LDA gives a chromium substitutional on molybdenum (next to 6 Se) in a sheet of Mo2NbSe4Te2 (1 in 6) (remark: doubtful: the cells may differ in a second way, such as a distortion that only some of them made, so their differences needn't come from the stated change) a work function of 5.45 eV.

r2SCAN gives a sheet of Ge6SnSe8 (R-3) (1 layer) a hole mass (harmonic mean over directions) of 0.536 m_e.